DFT results

crystal & system & functional & remark & core-level W 4f7/2 binding energy (from the Fermi level, calibrated to one measured line) [eV] & core-level W 4f7/2 binding-energy shift (relative to the substrate's own line) [eV] \\
\hline
bare (110)-oriented tungsten surface & surface W atom (bonded to 10 W, and to Cl of the adsorbate; level with the adsorbate-free surface's top heavy atom; one of 6 alike) beside the adsorbed product of the step TiCl3* → TiCl2* + Cl* (earlier: TiCl4 dissociates at its bond to Cl), 0.88 nm⁻² coverage & PBEsol ΔSCF on r2SCAN+rVV10 geometries & its lab check passed, but had no case like this; the product may have lower forms & 31.23 & -0.16 \\